GGA-PBEsol predicts that Cu4NiCa (#187) has a volume of 14.1 Å³/atom. r²SCAN gives Ta6PaRb7O21 (#146) a volume of 13.8 Å³/atom. r²SCAN gives ThSeS (#62) a volume of 23.9 Å³/atom. r²SCAN predicts that Sn2InI4Cl (#140) has a volume of 35.6 Å³/atom.